Computed values

1. initially bare Pt(110), after adsorbing 13.8 Cl per nm², 0.87 nm² cell: r²SCAN+rVV10 (remark: a rebuilt layer, which a real surface needn't reach; from a provisional projection; its electronic state is in doubt; r2SCAN+rVV10's magnetism here may be an artefact) mean Cl-Pt ICOHP (added Cl bonded to 2 Pt) -2.34 eV, mean Cl-Pt bond order ICOBI (added Cl bonded to 2 Pt) 0.35